MoO2Cl2 on wurtzite-type ZnO(10-10) bearing 3.0 singly coordinated OH, 3.0 bridging OH and 3.0 molecular H2O per nm², non-dissociative adsorption, θ = 0.75 nm⁻² by r²SCAN+rVV10 (remark: at best metastable, as a reacted form is lower in r2SCAN+rVV10; a bond of the surface opens) -> surface deformation energy 1.66 eV, adsorbate distortion energy 1.51 eV, interaction energy of the strained adsorbate and surface in the distortion/interaction analysis -4.53 eV, nonlocal dispersion component of E_ads -0.41 eV, adsorption ΔZPE 0.02 eV, highest adsorbate harmonic frequency 1010 cm-1
single gas-phase pair of neutral V and Ba atoms, lowest-lying state found, measured from the free-atom dissociation limit by scalar-relativistic ωB97M-V (remark: not checked against measurements) -> V(r = 0.3 Å) 8044.6 eV, V(r = 0.35 Å) 5439.9 eV, V(r = 0.4 Å) 3839.9 eV, V(r = 0.45 Å) 2776.7 eV, V(r = 0.5 Å) 2009.4 eV, V(r = 0.6 Å) 1088.2 eV
zinc-blende GaAs [F-43m], Mo on Ga's site, charge -1 by HSE06 (remark: from a small supercell, whose images affect the defect strongly) -> Mo-As bond length (4 nearest As atoms) 2.44 Å, k_stretch(Mo–As) for the 4 nearest As atoms 9.6 eV/Å²
the gas-phase reaction SeCl(OSiMe3) → SeCl + OSiMe3 by a collision-limit estimate on ωB97M(2)//PBE0-D3(BJ) (remark: not checked against measurements) -> upper bound on log10(k∞/s⁻¹) at 200 °C -13.3, upper bound on log10(k∞/s⁻¹) at 300 °C -7.7, upper bound on log10(k∞/s⁻¹) at 400 °C -3.8